First-principles data

With HSE, we obtain for O_i in amorphous InGaZnO4 (at a site where it rests at charge 0 as a peroxide ion, with O bonded to In at 2.24 Å, In at 2.25 Å, In at 2.30 Å, and O bonded to Ga at 2.09 Å, Ga at 2.32 Å) (remark: a learned potential made the glass; not checked against measurements, and a related check on crystals missed; a single hole may be bound too weakly; one site in one model) a transition level below conduction band (0/-1) of 0.94 eV, a transition level below conduction band (-1/-2) of 1.17 eV, a transition level above valence band (0/-1) of 1.41 eV and a transition level above valence band (-1/-2) of 1.18 eV.